Compound & Space group & System & Theory & Remark & Result \\
\hline
beta-Ga₂O₃ & C2/m, No. 12 & V_Ga–Ca_Ga center, Ga sites: CN = 4 to O, d_avg = 1.84 Å, and CN = 6 to O, d_avg = 2.00 Å, M = 2 μB (q = 0), 1 μB (q = -1) & HISS & the same atoms are lower as another defect; this method missed its lab check & acceptor level (-/0) above Ev 2.35 eV; acceptor level (-/0) below Ec 3.04 eV \\
F on S's site in free-standing monolayer MoS2 (2H) under 2% biaxial tension & - & - & rev-vdW-DF2 & such values missed their lab check & donor level (0/+) above Ev 0.68 eV; donor level (0/+) below Ec 0.63 eV; Fermi-level position of the +1/0 charge-state transition, with the vacuum level as zero -5.38 eV \\
Ag adatom on a freestanding 1T-phase HfS₂ monolayer & - & - & DFT-HSE06 & a shallow level, mostly set by the cell's size; depends on the cell's size; such values missed their lab check & donor level (0/+) above Ev 1.92 eV; donor level (0/+) below Ec 0.27 eV; Fermi-level position of the +1/0 charge-state transition, with the vacuum level as zero -5.14 eV \\
HfSiO₄ & I4₁/amd, No. 141 & Y_Hf–P_Si center, lowest formation energy configuration for each q & DFT-HSE06 & not checked against measurements & donor level (0/+) above Ev 0.03 eV; pressure coefficient of ε(+1/0) − EV -8 meV/GPa; d[EC − ε(+1/0)]/dP 32 meV/GPa \\